Computed values

| crystal | symmetry | theory | volume per atom [Å³ per atom] |
|---|---|---|---|
| SrCaZn2Si2 | P-3m1 | PBEsol | 21.7 |
| rhombohedral Pb4CdS3Se2 | R3m | r2SCAN | 26.4 |
| Fe2RuB3 | R32 | HISS | 8.4 |
| cubic ScFeIrRh | F-43m | PBEsol | 14.6 |
| tetragonal Pt10CdSbSi2 | I4/mmm | HSE06 | 15.8 |
| rhombohedral Sb2SSe2 | R-3m | rev-vdW-DF2 | 26.1 |
| Ba4ZnHgO6 | Cc | r2SCAN | 18.4 |
| triclinic MgHg2Se2S | P1 | N12 | 26.8 |